compound & case & theory & remark & IAO-derived net atomic charge q(As) in the ground state [e] \\
\hline
Al2O3 on As-terminated In0.5Ga0.5As(001) & As atom (bonded to 1 Al at 2.44 Å, 1 As at 2.49 Å, 1 Ga at 2.59 Å and 1 In at 2.70 Å; 4.8 Å from the defect's centre; 1.1 Å into the In0.5Ga0.5As from the interface) at a regular As-As bond with added H (charge +1; 1.4 Å into the In0.5Ga0.5As from the interface) in a stack & DFT-HSE06 & one small model of the interface; the alloy is an ordered stand-in & -0.14 \\